Calculated properties

crystal, case, functional, remark, initial-state oxygen 1s core-electron binding energy minus its mean value in the film without defects [eV], change in the atom's initial-state O 1s binding energy on introducing the defect [eV]
amorphous InGaZnO4 of low density (5.53 g/cm³), "O atom (bonded to 1 In, 1 Ga and 2 Zn; 2.87 Å from the defect) at interstitial H (charge +1; as a hydroxyl; nearest metals In at 2.5 Å, Zn at 2.6 Å, Zn at 2.8 Å, Ga at 2.9 Å and Zn at 3.2 Å)", r2SCAN, "not checked against measurements; a learned potential made the glass; without the cell's charged background, about 0.2 eV higher per unit of positive charge; with the core hole its sign may differ", -0.09, -0.10